According to a learned potential, on a structure that the potential relaxed and DFT didn't, B₂Mn₂Si (No. 65) has a volume by a learned potential, on a structure that it relaxed and DFT didn't of 8.62 Å³ per atom, a formation energy by a learned potential, on a structure that it relaxed and DFT didn't of -0.251 eV per atom and an energy above rivals by a learned potential, on a structure that it relaxed and DFT didn't of 103 meV per atom.